{"formula": "Hg2MoO4", "sg": "I4/mmm", "xc": "PW91", "density of states within about 0.2 eV of the Fermi energy [states/eV per atom]": 0.410}
{"formula": "MoReS3Se", "sg": "P3m1", "case": "(0001) biaxial strain, ε = +1.5%", "xc": "r²SCAN", "density of states within about 0.2 eV of the Fermi energy [states/eV per atom]": 0.475}